With r2SCAN, we obtain for Pt8Au (Immm, #71) a formation energy per atom of 0.02 eV/atom. With r2SCAN, we obtain for KCdFCl2 (P21/m, #11) a formation energy per atom of -2.03 eV/atom. With PET-OMat-S (machine-learned potential), we obtain for MgLi2SiSe2S2 (C2) a formation energy per atom of -1.07 eV/atom. With PBEsol, we obtain for Zr3Pt3ZnGa2 (Amm2, #38) a formation energy per atom of -0.96 eV/atom. Calculations on VWCo2Ge2 (Pmn21, #31) with HSE06 yield a formation energy per atom of 0.01 eV/atom. Calculations on Fe5O8 (C2/m) with HSE06 (remark: doubtful: it includes the strain energy of another functional's geometry) yield a formation energy per atom of -1.43 eV/atom. Calculations on Pt2AuAg3 (P-3m1, #164) with vdW-DF-cx (remark: doubtful: it includes the strain energy of another functional's geometry) yield a formation energy per atom of -0.04 eV/atom. Calculations on Y3NpH8 (Pm-3m, #221) with PBEsol (remark: not the ground state) yield a formation energy per atom of -0.60 eV/atom. Calculations on Ru3NiAl6 (Amm2) with MACE-MPA-0 (machine-learned potential) yield a formation energy per atom of -0.65 eV/atom. With OFR2, we obtain for InGaCrAlO6 (R3, #146) a formation energy per atom of -2.19 eV/atom. With PBEsol, we obtain for CsLiTeBr6 (P312, #149) a formation energy per atom of -1.13 eV/atom. With MACE-MPA-0 (machine-learned potential), we obtain for Co2NiCu (I-4m2, #119) a formation energy per atom of 0.08 eV/atom. Calculations on Ba2SrCl6 (Immm, #71) with PBEsol yield a formation energy per atom of -2.63 eV/atom. Calculations on SrZnO2 (R-3m, #166) with LDA (remark: doubtful: it includes the strain energy of another functional's geometry) yield a formation energy per atom of -2.25 eV/atom. With PBEsol, we obtain for LaLuW2O8 (C2, #5) a formation energy per atom of -2.73 eV/atom. With PBEsol, we obtain for Sc3Pt2 (P-3m1, #164) a formation energy per atom of -1.04 eV/atom.